First-principles data

crystal & symmetry & case & functional & result \\
\hline
In2Te & Cmcm & +2% biaxial strain in the (100) plane, other dimensions held & GGA-PBEsol & lowest optical-branch frequency at the BZ center (negative for an imaginary mode) 15.25 cm^-1 \\
NaAuF$_{6}$ (sodium gold fluoride) & R$\bar{3}$ & - & vdW-DF-C09 & lowest optical-branch frequency at the BZ center (negative for an imaginary mode) 101.1 cm^-1 \\
intermetallic Ag$_{4}$Zn$_{2}$InGa & Cmmm & +1.5% [001] uniaxial strain, lateral dimensions fixed & HSE & lowest optical-branch frequency at the BZ center (negative for an imaginary mode) 36.13 cm^-1 \\
PH$_{2}$F$_{3}$ & Cmcm & under an applied pressure of 2 GPa & PBEsol+D3 & lowest optical-branch frequency at the BZ center (negative for an imaginary mode) -29.93 cm^-1 \\
Ga$_{2}$CuAsS$_{2}$ & I$\bar{4}$m2 & under uniaxial strain of +1% in the [100] direction & r²SCAN & lowest optical-branch frequency at the BZ center (negative for an imaginary mode) 72.65 cm^-1 \\
intermetallic CoNi$_{5}$ & Cmmm & - & GGA-PBEsol & lowest optical-branch frequency at the BZ center (negative for an imaginary mode) 193.7 cm^-1 \\
intermetallic Ir$_{3}$Zn & I4/mmm & - & PET-OMat-S (machine-learned potential) & lowest optical-branch frequency at the BZ center (negative for an imaginary mode) 130.1 cm^-1 \\
CsRb$_{2}$KF$_{4}$ (cesium rubidium potassium fluoride) & Imm2 & lattice parameters set to CsRb$_{2}$AgF$_{4}$ values & r²SCAN & lowest optical-branch frequency at the BZ center (negative for an imaginary mode) -71.64 cm^-1; one-third of the trace of the high-frequency dielectric tensor 2.134; mean long-wavelength refractive index 1.461 \\
InGa$_{5}$Al$_{2}$P$_{8}$ (indium gallium aluminum phosphide) & R3m & - & r²SCAN & lowest optical-branch frequency at the BZ center (negative for an imaginary mode) 38.21 cm^-1; directionally averaged lattice thermal conductivity κ$_{L}$ at 300 K 34.75 W/m-K; basal-plane (⊥ c) lattice thermal conductivity at T = 300 K 41.98 W/m-K; c-axis lattice thermal conductivity at 300 K 20.29 W/m-K; mean κ$_{lat}$ of the monoisotopic crystal at T = 300 K 35.82 W/m-K \\
Mg$_{4}$Bi$_{2}$O (magnesium bismuth oxide) & I4/mmm & - & GGA-PBEsol & lowest optical-branch frequency at the BZ center (negative for an imaginary mode) 59.04 cm^-1 \\
Sr$_{3}$SeTe$_{2}$ & Immm & - & PET-OMat-S (machine-learned potential) & lowest optical-branch frequency at the BZ center (negative for an imaginary mode) 63.36 cm^-1 \\
CsBC & P$\bar{6}$m2 & - & GGA-PBEsol & lowest optical-branch frequency at the BZ center (negative for an imaginary mode) 123.5 cm^-1 \\